Within DFT-r2SCAN, monoclinic Al₄MoTi₃ (#12) is found to have a density of 4.597 g/cm3, an average nearest-neighbor distance ⟨dNN⟩ of 2.759 Å, an a of 9.896 Å, a b lattice parameter of 5.533 Å, a c lattice constant of 4.935 Å and a conventional unit cell angle β of 111.7 degrees.
CsMgN3O6 (R3) was studied in DFT-r2SCAN, where its density equals 3.283 g/cm3, its average nearest-neighbor distance ⟨dNN⟩ equals 1.495 Å, its a equals 7.572 Å, its c lattice constant equals 9.023 Å and its mean distance between the magnesium site and the 9 closest atoms equals 2.473 Å.
tetragonal AlCu₂Ti (#129) was studied in DFT-r2SCAN, where its density equals 6.180 g/cm3, its average nearest-neighbor distance ⟨dNN⟩ equals 2.536 Å, its a equals 2.908 Å, its c lattice constant equals 12.83 Å and its mean distance between the aluminum site and the 10 closest atoms equals 2.704 Å.
Within DFT-r2SCAN, trigonal Cr₆N (#162) is found to have a density of 7.239 g/cm3, an average nearest-neighbor distance ⟨dNN⟩ of 1.906 Å, an a of 4.502 Å, a c lattice constant of 4.261 Å and a mean distance between the nitrogen site and the 6 closest atoms of 1.906 Å.
Within DFT-r2SCAN, Sr2PtZn3 (R-3m) is found to have a density of 7.443 g/cm3, an average nearest-neighbor distance ⟨dNN⟩ of 2.959 Å, an a of 5.582 Å, a c lattice constant of 14.05 Å and a mean distance between the zinc site and the 6 closest atoms of 2.808 Å.
hexagonal As₂AuBa₂Li (#187) was studied in DFT-r2SCAN, where its density equals 6.350 g/cm3, its average nearest-neighbor distance ⟨dNN⟩ equals 2.924 Å, its a equals 4.590 Å, its c lattice constant equals 9.008 Å and its mean distance between the lithium site and the 3 closest atoms equals 2.650 Å.
rhombohedral ordered Sr₂Ge₀.₅Sn₀.₅ (#166) was studied in DFT-r2SCAN, where its density equals 3.745 g/cm3, its average nearest-neighbor distance ⟨dNN⟩ equals 3.346 Å, its a equals 5.543 Å, its c lattice constant equals 27.09 Å and its average Sr-site bond length (first coordination sphere) equals 3.598 Å.
Within DFT-r2SCAN, hexagonal AlN₂Ta₄Zn (#187) is found to have a density of 12.77 g/cm3, an average nearest-neighbor distance ⟨dNN⟩ of 2.349 Å, an a of 2.959 Å, a c lattice constant of 14.47 Å and a mean distance between the tantalum site and the 3 closest atoms of 2.193 Å.
tetragonal AsO₄V (#141) was studied in DFT-r2SCAN, where its density equals 4.410 g/cm3, its average nearest-neighbor distance ⟨dNN⟩ equals 1.778 Å, its a equals 6.750 Å, its c lattice constant equals 6.277 Å and its mean distance between the arsenic site and the 8 closest atoms equals 2.274 Å.
trigonal ordered Ga₁.₅Al₀.₅AsN (#156) was studied in DFT-r2SCAN, where its density equals 5.151 g/cm3, its average nearest-neighbor distance ⟨dNN⟩ equals 2.112 Å, its a equals 3.596 Å, its c lattice constant equals 11.92 Å and its mean distance between the nitrogen site and the 4 closest atoms equals 2.090 Å.
Within DFT-r2SCAN, orthorhombic Au₂BaSi (#59) is found to have a density of 9.211 g/cm3, an average nearest-neighbor distance ⟨dNN⟩ of 2.732 Å, an a of 4.552 Å, a b lattice parameter of 6.991 Å, a c lattice constant of 6.336 Å and a mean distance between the gold site and the 6 closest atoms of 2.775 Å.
Within DFT-r2SCAN, tetragonal CdGa₂Ti (#123) is found to have a density of 7.459 g/cm3, an average nearest-neighbor distance ⟨dNN⟩ of 2.850 Å, an a of 4.110 Å, a c lattice constant of 3.950 Å and a mean distance between the titanium site and the 12 closest atoms of 2.869 Å.
Within DFT-r2SCAN, trigonal Cl₆Cs₂GaLi (#164) is found to have a density of 3.337 g/cm3, an average nearest-neighbor distance ⟨dNN⟩ of 2.647 Å, an a of 7.246 Å, a c lattice constant of 6.076 Å and a mean distance between the gallium site and the 6 closest atoms of 2.383 Å.
Within DFT-r2SCAN, L12 Fe₃Ge (ε_biax = -1.6% in the (001) plane) is found to have a density of 8.201 g/cm3, an average nearest-neighbor distance ⟨dNN⟩ of 2.551 Å, a minimum distance from Fe to its nearest neighbors of 2.551 Å, a maximum first-shell Fe–neighbour separation r_max of 2.597 Å and an out-of-plane strain normal to (001) of 1.943 %.
tetragonal LiPd₂V (#123) was studied in DFT-r2SCAN, where its density equals 8.209 g/cm3, its average nearest-neighbor distance ⟨dNN⟩ equals 2.652 Å, its a equals 2.763 Å, its c lattice constant equals 7.171 Å and its mean distance between the lithium site and the 12 closest atoms equals 2.689 Å.
monoclinic NbTa₄W (#12) was studied in DFT-r2SCAN, where its density equals 15.71 g/cm3, its average nearest-neighbor distance ⟨dNN⟩ equals 2.800 Å, its a equals 10.39 Å, its b lattice parameter equals 3.264 Å, its c lattice constant equals 6.578 Å and its conventional unit cell angle β equals 108.5 degrees.